r²SCAN gives La1 Ni4 Pt1 (space group Cmmm) a magnetic moment of 0.30 μB per atom.